Computed values

Compound  Case  Method  Remark  Base-10 logarithm of the ZPE-inclusive rate prefactor in s⁻¹ at 25 °C  log10 of the first-order rate constant in s⁻¹ at 400 °C for a molecule adjacent to the bond  log₁₀ k_eff (effective rate per bond in s⁻¹, equilibrium with 1 bar gas, 400 °C)  Base-10 logarithm of the ZPE-inclusive rate prefactor in s⁻¹ at 400 °C  log10 of the first-order rate constant in s⁻¹ at 900 °C for a molecule adjacent to the bond  log₁₀ k_eff (effective rate per bond in s⁻¹, equilibrium with 1 bar gas, 900 °C)
amorphous GeSe  reaction Ge-Ge + H2S → Ge-SH + H-Ge of one molecule with one Ge-Ge bond, at one 2.5 Å bond picked for a low product and as typical, with the attacked Ge bonded to 3 Se and 1 Ge, and the leaving Ge to 4 Ge at angles of 82°, 107° and 112° to the bond  transition-state theory on r2SCAN+rVV10  not checked against measurements; a learned potential made the glass; no tunnelling or back reaction  13.7  7.3  -8.5  13.1  9.6  -2.7